Calculated properties

| Formula | Symmetry | Case | Method | Volume [Å³/atom] |
|---|---|---|---|---|
| HfIrCuAl | Imm2 | - | N12 | 15.0 |
| CoTe5 | P2/m | at 3 GPa | DFT-LDA | 26.0 |
| Y2Fe2CSi2 | C2/m | at 4.5 GPa | GGA-PBEsol | 14.5 |
| Ag4CaBi2 | R-3m | - | PET-OMat-S (machine-learned potential) | 23.8 |
| CaGaAsO | P63mc | - | SevenNet-0 (machine-learned potential) | 19.7 |
| TlAlPAs | Cm | - | r2SCAN meta-GGA | 25.0 |
| Ta4CuAu2 | Cmmm | - | GGA-PBEsol | 16.5 |
| Mo3Rh | Immm | - | r2SCAN meta-GGA | 15.2 |